Calculated properties

Task: estimate the DFT (PBE) result for Mg3Ni2Sb in Fmm2.
Answer: density 4.94 g/cm³, energy above competing phases 55 meV/atom, cohesive energy 3.02 eV/atom and states at Fermi level 0.55 per eV per atom

Q: What does DFT (r2SCAN) give for chromium zirconium sulfide (Cr3Zr4S8) in P-3m1, trigonal?
A: The density is 4.78 g/cm³, the energy above competing phases is 33 meV/atom, the cohesive energy is 5.24 eV/atom and the states at Fermi level is 0.31 per eV per atom.